Calculated properties

[DFT-r2SCAN] BeReTa(021) surface (space group Cmcm): r2SCAN molecular adsorption energy of CH4 = -0.34 eV
[r²SCAN+rVV10] orthorhombic PdSe2(001) surface: valence band maximum below the vacuum level = 4.96 eV
[DFT-r2SCAN] ScAg3Hg2 (space group C2/m): mass density = 11.07 g/cm3, E_compound − E_competing phases = 38 meV per atom, atomization energy per atom = 2.41 eV per atom, D(E_F) = 0.31 per eV per atom
[DFT-r2SCAN] N7Ti9(40-3) surface (space group C2/m): γ_surf = 1.79 J/m²